r2SCAN meta-GGA predicts that RhPtBi2 (P-3m1) has an interband ε2 (0.5 eV) of 46, an interband ε2 (0.75 eV) of 54, an interband ε2 (1 eV) of 51, an interband ε2 (1.25 eV) of 41, an interband ε2 (1.5 eV) of 27 and an interband ε2 (2 eV) of 17. r2SCAN meta-GGA predicts that tetragonal ordered NbGa₁.₅Al₁.₅ (P4̄m2, no. 115) has an electrons per atom (filled shells, Nb 4d) of 4.7, a band centre from the Fermi level (filled shells, Nb 4d) of -2.47 eV, an electrons per atom (filled shells, Ga 4s) of 0.9, a band centre from the Fermi level (filled shells, Ga 4s) of -7.32 eV, an electrons per atom (filled shells, Ga 4p) of 2.2 and a band centre from the Fermi level (filled shells, Ga 4p) of -4.08 eV. r2SCAN meta-GGA gives Cu2ZnAlSe4 (I-42m) (remark: metallic, and in good metals electrons carry most of the heat) a bulk over shear modulus of 2.99, a longitudinal sound speed of 4.44 km/s, a transverse sound speed of 2.14 km/s, a mean sound speed of 2.40 km/s, a Debye temperature of 257 K and a minimum lattice thermal conductivity of 0.63 W/(m K). r2SCAN meta-GGA gives rhombohedral La₂CuZnO₆ (R3̄, no. 148) a net moment of 0.10 μB per atom. HSE06 hybrid DFT gives triclinic C₁₇H₁₄S (P1̄, no. 2) a theoretical least direct gap of 4.18 eV and a theoretical band gap with spin-orbit coupling of 4.00 eV. r2SCAN meta-GGA predicts that orthorhombic YIrSi₂ (Immm, no. 71) has an electrons per atom (filled shells, Y 4d) of 2.2, a band centre from the Fermi level (filled shells, Y 4d) of -2.97 eV, an electrons per atom (filled shells, Ir 5d) of 8.1, a band centre from the Fermi level (filled shells, Ir 5d) of -3.48 eV, an electrons per atom (filled shells, Si 3p) of 2.8 and a band centre from the Fermi level (filled shells, Si 3p) of -3.58 eV. r2SCAN+rVV10 predicts that monoclinic CaIn₆Bi₂ (C2/m, no. 12) has a permittivity at 633 nm (ε1) of -19 and a permittivity at 633 nm (ε2) of 27. r2SCAN meta-GGA predicts that monoclinic ScPtGaGe (C2/m, no. 12) has a unscreened plasma energy of free electrons of 3.80 eV, a least unscreened plasma energy over polarisations of 3.34 eV, a lowest plasmon of 16.02 eV, a sunlight absorbed by an opaque piece of 45 %, a daylight through a 10 nm film of 21 % and a width of hyperbolic range of 0.00 eV. r2SCAN+rVV10 predicts that trigonal BiPt₂Te₃ (P3̄m1, no. 164) has a permittivity at 633 nm (ε1) of -2.5 and a permittivity at 633 nm (ε2) of 21. r2SCAN meta-GGA gives tetragonal BaPtAuZn₂ (I4mm, no. 107) a colour CIELAB (L*) of 80, a colour CIELAB (a*) of 4, a colour CIELAB (b*) of 7 and a colour CIELAB (C*) of 9. r2SCAN meta-GGA predicts that Ti6GaSn (Pm-3) has a field gradient Vzz (Ti) of -0.51 ×10²¹ V/m², a field gradient's asymmetry (Ti) of 0.89, a quadrupole coupling size (Ti) of 3.06 MHz, a highest NQR line (Ti) of 0.599 MHz, a field gradient Vzz (Ga) of 0.00 ×10²¹ V/m² and a field gradient Vzz (Sn) of 0.00 ×10²¹ V/m². r2SCAN+rVV10 gives rhombohedral CoTeBr (R3m, no. 160) a nearest neighbours (Co–Te) of 2.50 Å and a nearest neighbours (Co–Br) of 2.51 Å. r2SCAN meta-GGA predicts that trigonal Zr₃NbGa₂C₂ (P3m1, no. 156) has a nearest neighbours (Nb–C) of 2.22 Å, a nearest neighbours (Zr–C) of 2.28 Å, a nearest neighbours (Nb–Ga) of 2.86 Å and a nearest neighbours (Zr–Ga) of 2.95 Å. r2SCAN meta-GGA predicts that monoclinic CaAg₂TiF₈ (P2/m, no. 10) has a mean Bader basin volume (Ag) of 20.3 Å³, a mean Bader basin volume (Ca) of 12.6 Å³, a mean Bader basin volume (Ti) of 6.5 Å³ and a mean Bader basin volume (F) of 14.9 Å³. r2SCAN meta-GGA gives HfTiZn (P4/nmm) a unscreened plasma energy of free electrons of 3.78 eV, a least unscreened plasma energy over polarisations of 2.79 eV, a lowest plasmon of 16.02 eV, a sunlight absorbed by an opaque piece of 46 %, a daylight through a 10 nm film of 20 % and a width of hyperbolic range of 0.00 eV. r2SCAN meta-GGA predicts that trigonal Ba₃Mg₂Cu₂P₄ (P3̄m1, no. 164) has a mean Bader basin volume (Ba) of 26.5 Å³, a mean Bader basin volume (Mg) of 6.6 Å³, a mean Bader basin volume (Cu) of 17.6 Å³ and a mean Bader basin volume (P) of 34.4 Å³. r2SCAN meta-GGA gives triclinic Ti₆PdN (P1̄, no. 2) a mean Bader basin volume (Ti) of 13.8 Å³, a mean Bader basin volume (Pd) of 27.1 Å³ and a mean Bader basin volume (N) of 11.1 Å³. r2SCAN+rVV10 gives orthorhombic ScInTe₃ (Cmc2₁, no. 36) a hole mass (along b) of 0.39 m_e, a hole mass (along a) of 0.64 m_e and a hole mass (along c) of 0.76 m_e. HSE06 hybrid DFT gives V2(SO4)3 (C2/c) a theoretical band gap of 2.95 eV. r2SCAN+rVV10 predicts that orthorhombic Rb₂EuI₄ (Pbam, no. 55) has a mean Bader basin volume (Rb) of 29.4 Å³, a mean Bader basin volume (Eu) of 22.9 Å³ and a mean Bader basin volume (I) of 56.5 Å³. r2SCAN meta-GGA gives orthorhombic Nb₁₂Bi₃Sb (Pmmm, no. 47) a nearest neighbours (Nb–Nb) of 2.63 Å, a nearest neighbours (Nb–Sb) of 2.95 Å and a nearest neighbours (Nb–Bi) of 2.98 Å. r2SCAN meta-GGA predicts that Hg3OCl4 (P213) has a shear modulus of 7.7 GPa, a Young's modulus of 20.6 GPa, a Poisson ratio of 0.34, a density of 6.24 g/cm³, a hydrostatic bulk modulus of 21.8 GPa and a universal anisotropy index of 0.56. r2SCAN meta-GGA gives tetragonal Y₂PdZn₃Ga₄ (P4̄m2, no. 115) an interband ε2 (3 eV) of 15 and an interband ε2 (5 eV) of 8.3. r2SCAN+rVV10 predicts that rhombohedral ordered GeTe₀.₇₅Se₀.₂₅ (R3m, no. 160) has a distance to the next valence band of 0.18 eV. r2SCAN meta-GGA gives monoclinic KCu₂H₃Se₂O₁₀ (C2/m, no. 12) a shear modulus of 28.4 GPa, a Young's modulus of 72.3 GPa, a Poisson ratio of 0.27, a density of 3.95 g/cm³, a hydrostatic bulk modulus of 51.1 GPa and a universal anisotropy index of 0.64. r2SCAN meta-GGA gives monoclinic Rb₃Pr₂PmO₆ (C2/m, no. 12) a hole mass (at 12° from a) of 2.6 m_e, a hole mass (along b) of 3.1 m_e and a hole mass (at 12° from the normal to the ab plane) of 5.5 m_e. r2SCAN meta-GGA predicts that monoclinic BaCuSn (C2/m, no. 12) has a theoretical band gap of 0.00 eV. r2SCAN meta-GGA predicts that orthorhombic Sr₂NiAs₃ (Fmmm, no. 69) has a wavelength (dip in reflectance) of 400 nm and a reflectance (dip in reflectance) of 33 %. r2SCAN meta-GGA predicts that Pd2Pt6In (C2/m) has a volume of 15.6 Å³ per atom. r2SCAN+rVV10 gives cubic Cs₆CdCl₈ (Fm3̄m, no. 225) a field gradient Vzz (Cs) of 8.35 ×10²¹ V/m², a field gradient's asymmetry (Cs) of 0.65, a quadrupole coupling size (Cs) of 0.692 MHz, a highest NQR line (Cs) of 0.142 MHz and a field gradient Vzz (Cd) of 0.00 ×10²¹ V/m². r2SCAN shifted to the HSE06 gap predicts that triclinic La₁₀Bi₈O₂₇ (P1, no. 1) has a refractive index at 589 nm (at 37° from c) of 2.16, a refractive index at 589 nm (at 54° from b) of 2.22 and a refractive index at 589 nm (along a) of 2.23. HSE06 hybrid DFT gives TlCe(CO3)2 (C2/c) a sizes of the largest moments within atomic spheres (Ce) of 0.95 μB.